First-principles data

formula & symmetry & case & method & result & experiment \\
\hline
Ga$_{2}$AuMg$_{6}$ & P$\bar{6}$ & - & r²SCAN & crystallographic density D$_{x}$ 4.57 g/cm³; energy relative to competing phases 16 meV atom⁻¹; crystal binding energy relative to isolated atoms 2.42 eV atom⁻¹; DOS(E$_{F}$) 0.34 per eV per atom & - \\
Sr3Hg6Cd5Te2 & R-3m & - & r²SCAN+rVV10 & spin polarization of the current (negative for minority spin) 0.0 %; RMS Fermi velocity v$_{F}$,rms 8.47 10⁵ m/s; ρλ product 24.0 10⁻¹⁶ Ω m²; best-axis ρλ product 16.2 10⁻¹⁶ Ω m²; intraband plasma frequency maximised over crystal directions 5.29 eV; plasma frequency spread Δω$_{p}$ (max − min) 4.62 eV & - \\
Sc2Zr4O2Se9 & C2/m & - & r²SCAN+rVV10 & crystallographic density D$_{x}$ 5.01 g/cm³; energy relative to competing phases 104 meV atom⁻¹; crystal binding energy relative to isolated atoms 5.65 eV atom⁻¹ & - \\
cubic spinel In$_{2}$ZnS$_{4}$ & - & - & r²SCAN+rVV10 & electron effective mass m* 0.17 m₀ & - \\
Lu$_{3}$SbO$_{6}$ & R3 & - & r²SCAN+rVV10 & atomic volume 14 Å³ per atom & - \\
BaY2F8 & C2/m & - & r²SCAN & crystallographic density D$_{x}$ 5.04 g/cm³; energy relative to competing phases -6 meV atom⁻¹; crystal binding energy relative to isolated atoms 6.01 eV atom⁻¹ & density = 5 g/cm³ \\
skutterudite EuOs4Sb12 & - & - & r²SCAN & E$_{f}$ -0.2 eV atom⁻¹ & - \\
Ni$_{3}$Ti$_{3}$Sb$_{4}$ & I$\bar{4}$3d & - & r²SCAN & atomic volume 17 Å³ per atom & - \\
RbKNa2Te4 & P-6m2 & - & HSE06 & calculated electronic band gap 0.8 eV & - \\
ZrCuLiS$_{3}$ & Cmc2$_{1}$ & - & r²SCAN & optical permittivity ε$_{opt}$ 8.31 & - \\
LaCu2In & Fm-3m & - & PBEsol & Allen–Dynes logarithmic average frequency 7.0 meV; clean-limit London penetration depth 61 nm; clean-limit coherence length 827 nm; λ⟨ω²⟩ 50 meV² & - \\
LiScS2 & I41/amd & - & r²SCAN, of the electrons alone, at long wavelengths & refractive index n 2.580; birefringence δ 0.061 & - \\
Mn2SnS3 & P-3m1 & - & r²SCAN+rVV10 & m*$_{DOS}$,e 4.98 m₀; minimum directional electron effective mass 0.93 m₀; electron effective mass in the heaviest direction 2.21 m₀; vertical energy gap from the conduction band edge to the next band up 0.17 eV; m*$_{DOS}$,h 1.60 m₀; hole effective mass in the lightest direction 0.28 m₀ & - \\
GaHgBSe$_{4}$ & Pc & gap: G0W0, wavelength: 589, thickness: 500 & r²SCAN+rVV10 with independent particles and G0W0's gap & polarization anisotropy of the absorption onset 0.14 eV; α(589 nm) 0.00 per μm; theoretical maximum solar cell efficiency for a film 500 nm thick 13.2 %; independent-particle electronic dielectric constant 7.71 & - \\
PdRb$_{3}$F$_{5}$ & P4bm & - & r²SCAN & E$_{f}$ -2.5 eV atom⁻¹ & - \\
LiH$_{2}$PO$_{2}$ & C2/m & - & r²SCAN+D4 & crystallographic density D$_{x}$ 1.62 g/cm³; energy relative to competing phases 50 meV atom⁻¹ & - \\
B2Co3Tm & P6/mmm, No. 191 & - & r²SCAN, quasi-harmonic to first order & mean linear thermal expansion coefficient at room temperature from r2SCAN 8.0 ppm/K; mean linear CTE (300–1000 K, r2SCAN) 9.5 ppm/K; mode-averaged Grüneisen parameter at room temperature calculated with the r²SCAN functional 1.57; r2SCAN thermal pressure coefficient at room temperature 5.08 MPa/K & - \\
cubic perovskite BaSiO$_{3}$ & - & - & a calculation of effective masses (r²SCAN on HSE06's structure, without spin-orbit coupling) & hole effective mass in the lightest direction 1.57 m₀; hole effective mass in the heaviest direction 1.57 m₀; splitting between the top two valence bands at the VBM 0.00 eV; minimum CB to CB+1 separation ΔE$_{min}$ around the CBM 3.75 eV; minimum VB1–VB2 splitting over states near the VBM 0.00 eV & - \\
Tc$_{4}$LaSrSi$_{4}$ & P4/mmm & - & r²SCAN & atomic volume 19 Å³ per atom & - \\
Ti$_{4}$As$_{3}$ & I$\bar{4}$3d & - & PBEsol, quasi-harmonic to first order & orientationally averaged linear TEC α at room temperature (GGA-PBEsol) 10.3 ppm/K; linear thermal expansivity α averaged from 300 K to 1000 K using the PBEsol functional 11.2 ppm/K; Grüneisen γ (PBEsol, 300 K) 1.77; PBEsol thermal pressure coefficient at room temperature 4.40 MPa/K & - \\
VCoB & Pnma & - & r²SCAN & atomic volume 9 Å³ per atom & - \\
TaNa$_{2}$Cs$_{3}$O$_{5}$ & C2/c & temperature: 300 & r²SCAN & largest eigenvalue of κ$_{lat}$ (r2SCAN, phonon BTE, T = 300 K) 0.98 W m-1 K-1; κ$_{L}$ (avg., isotopically pure, 300 K, r2SCAN-BTE) 0.72 W m-1 K-1; relative weight of four-phonon processes in the scattering of heat-conducting phonons at room temperature (r2SCAN Boltzmann transport) 17 %; MFP below which phonons contribute 50% of κ$_{lat}$ at room temperature (r²SCAN, BTE) 3.6 nm & - \\
Zn2AsPSe6 & R3 & - & r²SCAN+rVV10 & net magnetization 0.0 μB per atom & - \\
ZnSc2S4 & Fd-3m & - & r²SCAN+rVV10 & net magnetization 0.0 μB per atom & - \\
La3Yb & Pm-3m & - & PBEsol & Allen–Dynes logarithmic average frequency 6.9 meV; clean-limit London penetration depth 61 nm; clean-limit coherence length 66 nm; Fermi-surface variation of the superconducting energy gap Δ 36 %; λ⟨ω²⟩ 53 meV²; thermodynamic critical field μ₀H_c(T = 0 K) 58 mT & - \\
NbI3 & P63/mcm & - & r²SCAN+D4 & crystallographic density D$_{x}$ 5.23 g/cm³; energy relative to competing phases 33 meV atom⁻¹ & - \\
ZnCuSr$_{3}$N$_{3}$ & I4mm & - & r²SCAN & atomic volume 18 Å³ per atom & - \\
CdSc$_{3}$C & Pm$\bar{3}$m & - & r²SCAN & largest local moment 0.11 Bohr magnetons; spontaneous magnetization 0.10 T; unsigned degree of spin polarisation at E$_{F}$ 50 %; FM stabilisation energy against the most favourable competing order 10 meV per magnetic atom & - \\
BaSn3S4 & R3m & - & r²SCAN+rVV10 & hole effective mass in the heaviest direction 0.62 m₀; splitting between the top two valence bands at the VBM 0.00 eV; minimum CB to CB+1 separation ΔE$_{min}$ around the CBM 0.74 eV; minimum VB1–VB2 splitting over states near the VBM 0.00 eV; energy separation between the CBM and the opposite-spin conduction band edge 0.00 eV; magnitude of the exchange splitting of the valence band edge 0.00 eV & - \\
MoTiH$_{4}$ & P4/mmm & - & PBEsol & ρ$_{el}$-ph (T = 300 K, lowest-resistivity direction) 15.94 uOhm cm; electrical resistivity anisotropy ratio (max/min) 1.82; resistivity due to phonon scattering at 77 K, calculated with Ziman's formula 2.19 uOhm cm; temperature coefficient of the phonon-limited resistivity at room temperature 0.39 % per K; electron mean free time in the Drude model at room temperature 10.1 fs; unscreened plasma energy ħω_p calculated with the PBEsol functional 5.07 eV & - \\
PdY & Cmcm & - & r²SCAN & crystallographic density D$_{x}$ 7.27 g/cm³; energy relative to competing phases -62 meV atom⁻¹; crystal binding energy relative to isolated atoms 5.03 eV atom⁻¹; DOS(E$_{F}$) 0.65 per eV per atom & - \\
PbTlTe$_{2}$Cl$_{2}$ & P$\bar{1}$ & - & r²SCAN+rVV10 & net magnetization 0.0 μB per atom & - \\